When the gas-phase reaction HMe-amd → CH3NC(CH3)NCH2 + H2 (HMe-amd: N,N'-dimethylacetamidine) is calculated with ωB97M-V//PBE0-D3(BJ) (remark: not checked against measurements), the enthalpy of reaction at 298 K is 139.8 kJ mol⁻¹.
When Ti-doped SnO2 (P42/mnm, 3.12% of Sn sites substituted, 8.6×10²⁰ cm⁻³) (neutral dopants on a regular lattice, r2SCAN cell of the dopant-free crystal, SOC off) is calculated with r2SCAN (remark: not checked against measurements), the mean energy of the lowest Ti d level in the conduction band (above the valence band edge) is 2.92 eV, the bottom of the lowest Ti d level in the conduction band (above the valence band edge) is 2.84 eV, the top of the lowest Ti d level in the conduction band (above the valence band edge) is 3.06 eV, the filling of the lowest Ti d level in the conduction band is 0.0 % and the share on Ti of the lowest Ti d level in the conduction band is 79 %.
We ran r2SCAN molecular dynamics on the recoil ejection of O from the surface of (110) surface of tungsten, initially bare, with 3.5 oxygen atoms added per square nanometer (single trajectory, topmost O bonded to 3 W atoms of the slab and given 7.79 eV of kinetic energy along the outward normal, 0.85 nm² supercell, T = 0 K) and found that its F_restoring on O at t = 5.76 fs is 5.06 eV/Å, its F_restoring on O at t = 12.8 fs is 5.04 eV/Å, its F_restoring on O at t = 22.95 fs is 2.00 eV/Å, its F_restoring on O at t = 34.67 fs is 1.02 eV/Å, its F_restoring on O at t = 52.25 fs is 0.42 eV/Å and its F_restoring on O at t = 73.25 fs is 0.23 eV/Å.
We ran a collision-limit estimate on r2SCAN-D4//PBE0-D3(BJ) with Lindemann falloff on the gas-phase reaction Al(Me-amd)(CH3)2 → Al(Me-amd)(CH3) + CH3 (Me-amd: N,N'-dimethylacetamidinate) (remark: not checked against measurements) and found that its log10 of an upper bound on the rate constant in s⁻¹ at 300 °C, in 100 Pa of N2 is -11.4.